Computed values

Compound	Space group	Functional	Remark	Result
C2/c Cu6Sn5(100) on Pm-3m SrTl(110)	-	r²SCAN+rVV10	-	work of separation 1.46 J/m²; shortest distance across 2.71 Å; contact potential 1.36 eV
P61 In2Se3(10-10) on Pmn21 Ag3PS4(100), fit 2	-	r²SCAN+rVV10	-	work of separation 0.609 J/m²; shortest distance across 2.51 Å; interface dipole 0.0948 eV
orthorhombic CaBr2(110)/perovskite LaLuO3(111) interface	-	r²SCAN+rVV10 with HSE06 band edges	-	valence offset (film less substrate) -1.06 eV; conduction offset (film less substrate) -1.73 eV
tetragonal InBi(001) on a cubic BaSe(100) substrate	-	r²SCAN+rVV10 with HSE06 band edges	this method failed a lab check: a barrier's change between two metals on one substrate	electron barrier 1.52 eV; hole barrier 1.14 eV
Zr2B	No. 166	DFT (r2SCAN)	-	bulk modulus 125 GPa
fcc Pt(111) on a hexagonal Co(10-10) substrate, coincidence cell 2	-	r²SCAN+rVV10	-	work of separation 4.82 J/m²; shortest distance across 2.48 Å; contact potential 1.03 eV
hexagonal LaSeF(10-10)/cubic Si(110) interface	-	r²SCAN+rVV10 with HSE06 band edges	-	valence offset (film less substrate) -1.28 eV; conduction offset (film less substrate) 0.0524 eV
TiN/AlP(001) interface	-	DFT (r2SCAN)	-	interface energy 1.96 J/m²